DFT (PBEsol) gives HfPtGa (space group P63/mmc) (remark: without LO-TO splitting) a highest-frequency Γ mode without LO–TO splitting of 226 cm-1.

MS2 gives ZnTiGe (space group P-6m2, no. 187) a ΔHf of -0.27 eV/atom.